Relaxed structures from a DFT study of these cases:
- cleavage on the (101) plane of Ti2N (P42/mnm); anti-rutile-type structure
- the (101) surface of Ti2N (P42/mnm); anti-rutile-type structure, cut between atomic planes 1.05 Å apart, with Ti outermost on both sides

They can include metastable forms, forms that only their symmetry keeps from distorting, and reference structures, such as a clean host or a free molecule. Many lattices were held, and may come from another functional. Learned potentials proposed many of the starting structures, and made any amorphous part.

A slab (12 N and 24 Ti atoms), relaxed in r2SCAN with the first 8 atoms held:
36
Lattice="4.9346 0 0 0 5.7866 0 0 0 26.9" pbc="T T F"
N 0 1.051 12.17
N 2.467 3.944 12.17
Ti 3.469 2.301 12.935
Ti 3.933 5.194 12.935
Ti 1.002 1.116 13.982
Ti 1.465 4.009 13.982
N 2.467 2.366 14.747
N 0 5.259 14.747
Ti 0.941 0.231 6.516
Ti 1.526 3.124 6.516
N 2.524 1.369 6.938
N 4.878 4.262 6.938
Ti 4.038 2.506 7.737
Ti 3.364 5.399 7.737
Ti 1.509 1.465 8.869
Ti 0.959 4.358 8.869
N 4.927 2.642 9.605
N 2.475 5.535 9.605
Ti 3.958 0.969 10.343
Ti 3.444 3.862 10.343
Ti 0.993 2.71 11.416
Ti 1.475 5.604 11.416
Ti 3.46 0.706 15.502
Ti 3.942 3.6 15.502
Ti 1.491 2.448 16.575
Ti 0.976 5.341 16.575
N 2.46 0.775 17.313
N 0.008 3.668 17.313
Ti 3.976 1.952 18.048
Ti 3.426 4.845 18.048
Ti 1.571 0.911 19.18
Ti 0.896 3.804 19.18
N 0.057 2.048 19.98
N 2.41 4.941 19.98
Ti 3.993 0.293 20.401
Ti 3.409 3.186 20.401

A slab (12 N and 24 Ti atoms), relaxed in r2SCAN with the first 8 atoms held:
36
Lattice="4.9346 0 0 0 5.7866 0 0 0 27.2" pbc="T T F"
Ti 3.469 2.301 12.17
Ti 3.933 5.194 12.17
Ti 1.002 1.116 13.217
Ti 1.465 4.009 13.217
N 2.467 2.366 13.982
N 0 5.259 13.982
Ti 3.469 0.722 14.747
Ti 3.933 3.615 14.747
N 2.572 1.341 6.5
N 4.83 4.235 6.5
Ti 3.879 2.632 7.034
Ti 3.522 5.525 7.034
Ti 1.457 1.348 8.053
Ti 1.011 4.241 8.053
N 4.919 2.631 8.786
N 2.483 5.524 8.786
Ti 3.954 0.987 9.611
Ti 3.448 3.88 9.611
Ti 0.988 2.708 10.635
Ti 1.48 5.601 10.635
N 0.003 1.048 11.398
N 2.464 3.941 11.398
Ti 1.466 2.433 15.793
Ti 1.001 5.326 15.793
N 2.471 0.789 16.554
N 4.931 3.682 16.554
Ti 3.937 2.033 17.335
Ti 3.465 4.926 17.335
Ti 1.48 0.847 18.391
Ti 0.987 3.74 18.391
N 0.008 2.103 19.145
N 2.459 4.997 19.145
Ti 3.947 0.462 19.839
Ti 3.455 3.355 19.839
Ti 1.044 2.167 20.844
Ti 1.423 5.06 20.844

A slab (12 N and 24 Ti atoms), relaxed in r2SCAN with the first 10 atoms held:
36
Lattice="4.9346 0 0 0 5.7866 0 0 0 28" pbc="T T F"
N 0 1.051 12.17
N 2.467 3.944 12.17
Ti 3.469 2.301 12.935
Ti 3.933 5.194 12.935
Ti 1.002 1.116 13.982
Ti 1.465 4.009 13.982
N 2.467 2.366 14.747
N 0 5.259 14.747
Ti 3.469 0.722 15.513
Ti 3.933 3.615 15.513
Ti 1.344 2.893 6.5
N 2.521 1.399 7.06
N 4.881 4.169 7.064
Ti 3.527 5.521 7.705
Ti 3.868 2.628 7.877
Ti 1.395 1.366 8.782
Ti 1.047 4.21 8.838
N 2.49 5.508 9.504
N 4.915 2.638 9.633
Ti 3.91 0.991 10.365
Ti 3.483 3.902 10.39
Ti 1.015 2.683 11.406
Ti 1.464 5.585 11.379
Ti 1.482 2.448 16.574
Ti 0.995 5.33 16.559
N 2.468 0.787 17.315
N 0.014 3.683 17.329
Ti 3.971 1.989 18.088
Ti 3.458 4.896 18.06
Ti 1.502 0.87 19.136
Ti 0.897 3.805 19.255
N 4.911 2.026 19.942
N 2.422 4.967 19.899
Ti 3.28 3.221 20.486
Ti 3.811 0.399 20.568
Ti 1.026 2.188 21.554

A slab (12 N and 24 Ti atoms, net moment 6 μB), relaxed in r2SCAN with the first 8 atoms held:
36
Lattice="4.9346 0 0 0 5.7866 0 0 0 26.9" pbc="T T F"
N 0 1.051 12.17
N 2.467 3.944 12.17
Ti 3.469 2.301 12.935
Ti 3.932 5.194 12.935
Ti 1.002 1.116 13.982
Ti 1.465 4.01 13.982
N 2.467 2.366 14.747
N 0 5.259 14.747
Ti 0.991 0.175 6.443
Ti 1.483 3.069 6.443
N 2.526 1.361 6.972
N 4.882 4.254 6.972
Ti 3.991 2.538 7.752
Ti 3.417 5.431 7.752
Ti 1.47 1.421 8.847
Ti 1.002 4.314 8.847
N 4.919 2.639 9.594
N 2.487 5.532 9.594
Ti 3.947 0.98 10.354
Ti 3.458 3.873 10.354
Ti 0.999 2.704 11.406
Ti 1.47 5.598 11.406
Ti 3.464 0.713 15.511
Ti 3.936 3.607 15.511
Ti 1.476 2.437 16.563
Ti 0.987 5.33 16.564
N 2.448 0.778 17.323
N 0.015 3.672 17.324
Ti 3.932 1.997 18.07
Ti 3.464 4.89 18.07
Ti 1.517 0.879 19.165
Ti 0.943 3.773 19.166
N 0.052 2.056 19.945
N 2.408 4.95 19.945
Ti 3.943 0.348 20.475
Ti 3.451 3.241 20.475
